DFT results

orthorhombic ordered Mg0.4Cd0.6S (space group Imm2), ε_biax = +1% in the (100) plane by SevenNet-l3i5+D3(BJ) (machine-learned potential) -> atomic volume 24.2 Å3/atom
rhombohedral ordered CdS0.2Se0.8 (space group R3m) by PET-OMat-S (machine-learned potential) -> atomic volume 29.1 Å3/atom